{"compound": "ordered Hg₀.₅Zn₀.₅S₀.₅Te₀.₅", "space_group": "R3m", "method": "Stillinger-Weber (force field)", "shear modulus (Hill average) [GPa]": 22.19, "Young's modulus (Hill average) [GPa]": 60.61, "elastic constant C11 [GPa]": 112.6, "elastic constant C12 [GPa]": 64.63, "elastic constant C13 [GPa]": 56.34, "elastic constant C33 [GPa]": 100.7}
{"compound": "Ti-Au-Li compound TiAuLi₂", "space_group": "P4/mmm", "method": "PET-OMat-S (machine-learned potential)", "shear modulus (Hill average) [GPa]": 21.43, "Young's modulus (Hill average) [GPa]": 56.65, "elastic constant C11 [GPa]": 62.73, "elastic constant C12 [GPa]": 50.12, "elastic constant C13 [GPa]": 45.75, "elastic constant C33 [GPa]": 67.70}
{"compound": "K-Eu-Pd-Cu compound KEuPd₅Cu₅", "space_group": "Cmm2", "method": "PET-OMat-S (machine-learned potential)", "shear modulus (Hill average) [GPa]": 42.40, "Young's modulus (Hill average) [GPa]": 110.3, "Poisson's ratio (Hill average)": 0.301, "longitudinal speed of sound in a polycrystal [km/s]": 4.246, "transverse speed of sound in a polycrystal [km/s]": 2.266, "elastic Debye temperature [K]": 290.6}
{"compound": "BaSnHf₂O₆ (barium tin hafnium oxide)", "space_group": "P4/mmm", "method": "MACE-MPA-0 (machine-learned potential)", "shear modulus (Hill average) [GPa]": 77.31, "Young's modulus (Hill average) [GPa]": 201.0, "elastic constant C11 [GPa]": 305.7, "elastic constant C12 [GPa]": 99.68, "elastic constant C13 [GPa]": 95.29, "elastic constant C33 [GPa]": 314.6}
{"compound": "Fe-Co-Pt compound Fe₃Co₂Pt", "space_group": "P-3m1", "method": "EAM (force field)", "shear modulus (Hill average) [GPa]": 80.37, "Young's modulus (Hill average) [GPa]": 215.8, "elastic constant C11 [GPa]": 377.1, "elastic constant C12 [GPa]": 170.7, "elastic constant C13 [GPa]": 139.5, "elastic constant C33 [GPa]": 404.4}
{"compound": "Ga₃P₂As", "space_group": "P3m1", "method": "SevenNet-l3i5 (machine-learned potential)", "shear modulus (Hill average) [GPa]": 35.98, "Young's modulus (Hill average) [GPa]": 91.50, "elastic constant C11 [GPa]": 123.2, "elastic constant C12 [GPa]": 45.26, "elastic constant C13 [GPa]": 34.28, "elastic constant C33 [GPa]": 127.1}
{"compound": "zinc-blende Sn₀.₅Ge₀.₅", "method": "SevenNet-l3i5 (machine-learned potential)", "shear modulus (Hill average) [GPa]": 15.55, "Young's modulus (Hill average) [GPa]": 42.62, "elastic constant C11 [GPa]": 73.64, "elastic constant C12 [GPa]": 45.32, "elastic constant C44 [GPa]": 16.56, "Poisson's ratio (Hill average)": 0.370}
{"compound": "BeTe₂ (beryllium telluride)", "space_group": "Pa-3", "method": "PET-OMat-S+D3(BJ) (machine-learned potential)", "shear modulus (Hill average) [GPa]": 34.21, "Young's modulus (Hill average) [GPa]": 86.04, "elastic constant C11 [GPa]": 88.23, "elastic constant C12 [GPa]": 44.62, "elastic constant C44 [GPa]": 46.26, "Poisson's ratio (Hill average)": 0.258}
{"compound": "ordered In₀.₇₅Ga₀.₂₅P", "space_group": "P-43m", "method": "PBE", "shear modulus (Hill average) [GPa]": 34.89, "Young's modulus (Hill average) [GPa]": 88.36, "elastic constant C11 [GPa]": 94.29, "elastic constant C12 [GPa]": 47.40, "elastic constant C44 [GPa]": 45.54}
{"compound": "ordered EuSe₀.₅Te₀.₅", "space_group": "R-3m", "method": "SevenNet-l3i5 (machine-learned potential)", "shear modulus (Hill average) [GPa]": 20.82, "Young's modulus (Hill average) [GPa]": 50.25, "elastic constant C11 [GPa]": 55.94, "elastic constant C12 [GPa]": 12.13, "elastic constant C13 [GPa]": 18.76, "elastic constant C33 [GPa]": 45.89}
{"compound": "wurtzite ZnSe", "method": "PBE", "shear modulus (Hill average) [GPa]": 26.63, "Young's modulus (Hill average) [GPa]": 69.05, "elastic constant C11 [GPa]": 94.20, "elastic constant C12 [GPa]": 42.02, "elastic constant C13 [GPa]": 31.04, "experiment": "ZnSe (F-43m): shear modulus = 29.1 GPa, Young's modulus = 70 GPa (CVD material)"}
{"compound": "Bi", "space_group": "Fm-3m", "method": "PET-OMat-S (machine-learned potential)", "shear modulus (Hill average) [GPa]": 10.71, "Young's modulus (Hill average) [GPa]": 29.91, "elastic constant C11 [GPa]": 56.48, "elastic constant C12 [GPa]": 44.06, "elastic constant C44 [GPa]": 15.42, "experiment": "Bi (R-3m): shear modulus = 12 GPa (static), Young's modulus = 31.7 GPa (in tension)"}
{"compound": "InBN2", "space_group": "P-4m2", "method": "PBEsol", "shear modulus (Hill average) [GPa]": 113.6, "Young's modulus (Hill average) [GPa]": 290.6, "elastic constant C11 [GPa]": 397.6, "elastic constant C12 [GPa]": 73.51, "elastic constant C13 [GPa]": 155.1}
{"compound": "ordered MgSn₀.₇₅Si₀.₂₅P₂", "space_group": "P3m1", "method": "PET-OMat-S (machine-learned potential)", "shear modulus (Hill average) [GPa]": 22.59, "Young's modulus (Hill average) [GPa]": 59.09, "elastic constant C11 [GPa]": 82.94, "elastic constant C12 [GPa]": 44.00, "elastic constant C13 [GPa]": 27.13, "elastic constant C33 [GPa]": 99.35}
{"compound": "ordered AlIn₀.₅Ga₀.₅Se₃", "space_group": "R3", "method": "MACE-MPA-0 (machine-learned potential)", "shear modulus (Hill average) [GPa]": 21.70, "Young's modulus (Hill average) [GPa]": 58.41, "elastic constant C11 [GPa]": 102.4, "elastic constant C12 [GPa]": 57.23, "elastic constant C13 [GPa]": 37.75, "elastic constant C33 [GPa]": 101.1}
{"compound": "YSc₂N₃ (yttrium scandium nitride)", "space_group": "P-3m1", "method": "PW91", "remark": "doubtful", "shear modulus (Hill average) [GPa]": 135.8, "Young's modulus (Hill average) [GPa]": 325.5, "elastic constant C11 [GPa]": 360.0, "elastic constant C12 [GPa]": 91.98, "elastic constant C13 [GPa]": 84.30, "elastic constant C33 [GPa]": 380.4}